| Formula | Case | Functional | Remark | Result |
|---|---|---|---|---|
| La substituting for Hf paired with an O vacancy at the 180° domain wall on (010) in polar orthorhombic (Pca2₁) Hf0.5Zr0.5O2 | with the tetragonal pattern reversed and the polar layers in register, which is locally Pbca, cations ordered in planes that alternate along c, charge +1, defect at (0, 0, 0) and (-0.25, -0.25, 0.25) of the non-polar parent's cell, 3-fold O site, one defect per 53 Å² of wall | r²SCAN+rVV10 | the defect changes its form as the wall passes | minimum La bond length in the lower-energy domain 2.27 Å; net Bader charge of La in the lower-energy domain 2.11 e |
| La substituting for Hf paired with an O vacancy at the 180° domain wall on (010) in polar orthorhombic (Pca2₁) HfO2 | with the tetragonal pattern reversed and the polar layers in register, which is locally Pbca, charge +1, defect at (0, 0, 0) and (0.25, -0.25, 0.25) of the non-polar parent's cell, 3-fold O site, one defect per 53 Å² of wall | r²SCAN+rVV10 | - | shortest La bond length at the most stable site at the domain wall 2.20 Å; Bader atomic charge of La in the minimum-energy configuration at the domain wall 2.11 e; minimum La bond length in the lower-energy domain 2.19 Å; net Bader charge of La in the lower-energy domain 2.11 e |